DFT results

La(SH)S (space group No. 11) by r²SCAN → mean atomic volume 22.4 Å3/atom
Ni3TeO8 (space group No. 3) by r2SCAN+U → K/μ 2.11, v_l 6.86 km s⁻¹, transverse sound velocity 3.70 km s⁻¹, average speed of sound 4.13 km s⁻¹, Debye characteristic temperature 573 K, minimum phonon thermal conductivity 1.7 W/mK
MnN2F4 (space group No. 12) by r2SCAN+U+rVV10 → bulk elastic modulus 18 GPa
FePt6Zn (space group No. 123) by r²SCAN → ratio of absorption cross-section to particle volume for a small sphere suspended in water at wavelengths of 400 to 700 nm 11 μm²/μm³, ratio of absorption cross-section to particle volume for a small sphere suspended in water at wavelengths of 700 to 1350 nm 3.1 μm²/μm³
NaLiNbBr6 (space group P-31c) by r2SCAN+rVV10 → DOS effective mass m_d* of the conduction band 3.0 m0, 300 K effective density of conduction-band states N_C 1.3e+20 per cm³, E(next same-spin CB) − E(lowest CB) 0.00 eV, energy separation to the opposite-spin conduction band minimum 0.47 eV, hole effective mass m_p* 2.6 m0, m*_DOS,h 1.5 m0
Ag6ZnAl (space group No. 123) by r²SCAN → average interband ε₂ between 800 and 2500 nm 21
ScRuSb (space group P-62m) by r²SCAN → main component V_zz of the EFG tensor at Sc -1.21 ×10²¹ V/m², asymmetry parameter of the electric field gradient at Sc 0.64, Sc NQCC (absolute value) 6.41 MHz, highest nuclear quadrupole resonance frequency of scandium 1.31 MHz, main component V_zz of the EFG tensor at Ru -1.37 ×10²¹ V/m², asymmetry parameter of the electric field gradient at Ru 0.65
Sr3Co2CmO8 (space group No. 8) by HSE06 → calculated E_gap 0.00 eV
CrTi(PO4)3 (space group P1) by r2SCAN+U → N_v at 300 K 1.2e+20 per cm³, spacing between the uppermost valence band and the next one of like spin 0.01 eV, energy offset to the valence-band maximum of the other spin channel 0.12 eV
UO2(H2PO2)2·H2O (space group No. 14) by r2SCAN+rVV10 → net spin moment 0.00 μ_B/atom
TaRu2Te6 (space group C2/m), 99Ru Mössbauer spectrum by r2SCAN+rVV10 → Ru IS vs. Ru metal -0.53 mm/s, signed quadrupole coupling constant (QCC) of Ru 0.37 mm/s, main component V_zz of the EFG tensor at Ru 4.72 ×10²¹ V/m², asymmetry parameter of the electric field gradient at Ru 0.41
ordered W0.5Mo0.5 (space group No. 129) by r²SCAN → ratio of absorption cross-section to particle volume for a small sphere suspended in water at wavelengths of 400 to 700 nm 9.4 μm²/μm³, ratio of absorption cross-section to particle volume for a small sphere suspended in water at wavelengths of 700 to 1350 nm 5.1 μm²/μm³